Computed values

| Formula | System | Functional | Remark | Result |
|---|---|---|---|---|
| clean Cu(111) | reaction HfCl4 → HfCl3* + Cl* at a full inhibitor layer of diethyl disulfide (bound by Et2S2 → 2 C2H5S*; 2.7 per nm²), less one molecule per cell,, 1.48 nm² surface unit cell | optB88-vdW//r2SCAN+rVV10 | not checked against measurements; the inhibitors move aside, over an unknown barrier; the reference layer relaxed to a lower form | transition-state energy (relative to the separated reactants) -1.19 eV; activation barrier (from the adsorbed state) 0.58 eV; shift of the transition-state energy by the inhibitor (inhibited less uninhibited surface, each at its best site) -0.48 eV; reaction energy (from the separated reactants to the adsorbed products) -1.57 eV |
| amorphous HfO2 with 6.7 OH/nm² | reaction Hf(NEtMe)4 → HfC12H32N4(H)* (in which the surface's O-H bond parts, with what it took from the surface in brackets; Hf(NEtMe)4 = tetrakis(ethylmethylamido)hafnium) at a full inhibitor layer of ethanol (bound by EtOH + OH* → C2H5O* + H2O; 5.9 per nm²), less one molecule per cell,, 1.19 nm² surface unit cell | optB88-vdW//r2SCAN+rVV10 | not checked against measurements; an unconfirmed saddle; one patch of a glass that a learned potential made | transition-state energy (relative to the separated reactants) -0.62 eV; shift of the transition-state energy by the inhibitor (inhibited less uninhibited surface, each at its best site) 1.11 eV |
| clean W(110) | reaction [C2H5S]* + Hf(NMe2)4 → NMe2* + [C2H5S]Hf(NMe2)3 (Hf(NMe2)4 = tetrakis(dimethylamido)hafnium) at a full inhibitor layer of diethyl disulfide (bound by Et2S2 → 2 C2H5S*; 2.7 per nm²), less one molecule per cell,, 1.48 nm² surface unit cell | rev-vdW-DF2//r2SCAN+rVV10 | not checked against measurements; an unconfirmed saddle | transition-state energy (relative to the separated reactants) 0.14 eV; activation barrier (from the adsorbed state) 0.92 eV |
| methylated a-SiO2 representing SiOCH, with surface densities of 2.8 nm⁻² for Si-CH3 and 1.4 nm⁻² for OH | reaction O-[C3H9Si]* + Mn(iPr-amd)2 → O-Mn(iPr-amd)* + [C3H9Si]iPr-amd (Mn(iPr-amd)2 = bis(N,N'-diisopropylacetamidinato)manganese) at a full inhibitor layer of (dimethylamino)trimethylsilane (bound by SiMe3(NMe2) + H* → SiC3H9* + C2H7N; 0.7 per nm²), 1.45 nm² surface unit cell | ωB97M-V//r2SCAN+rVV10 | not checked against measurements; one patch of a glass that a learned potential made; the slab may have a lower form | transition-state energy (relative to the separated reactants) 0.84 eV; activation barrier (from the adsorbed state) 1.97 eV; reaction energy (from the separated reactants to the adsorbed products) -0.52 eV; reaction energy (from the separated reactants to the separated products) 1.09 eV |
| clean Ru(0001) | reaction [C4H9S]* + Al(iBu)3 → iBu* + [C4H9S]Al(iBu)2 (Al(iBu)3 = triisobutylaluminium) at a full inhibitor layer of butanethiol (bound by BuSH → C4H9S* + ½ H2; 5.7 per nm²), 1.57 nm² surface unit cell | optB88-vdW//r2SCAN+rVV10 | not checked against measurements; a surface atom is drawn up, over an unknown barrier; an inhibitor lifts off the surface, over an unknown barrier; from a constrained structure, not a true saddle | transition-state energy (relative to the separated reactants) 4.16 eV; activation barrier (from the adsorbed state) 5.14 eV |
| TiN(111) capped by 1 ML O in the next-layer N positions, with one in three O bearing H | reaction Ru(PhEt)(Et-chd) → Ru(PhEt)* + Et-chd (with further changes of bonds; Ru(PhEt)(Et-chd) = (1-ethyl-1,4-cyclohexadiene)(ethylbenzene)ruthenium), 0.93 nm² surface unit cell | optB88-vdW//r2SCAN+rVV10 | r2SCAN+rVV10 missed its lab check on barriers; from a constrained structure, not a true saddle | transition-state energy (relative to the separated reactants) -0.30 eV |
| clean Mo(110) | reaction AlCl3 → AlCl3* (between the inhibitors) at a full inhibitor layer of butanethiol (bound by BuSH → C4H9S* + ½ H2; 5.9 per nm²), less one molecule per cell,, 1.54 nm² surface unit cell | rev-vdW-DF2//r2SCAN+rVV10 | not checked against measurements; the top may be a constrained point on the way into the layer | transition-state energy (relative to the separated reactants) 0.09 eV; activation barrier (from the adsorbed state) 0.58 eV |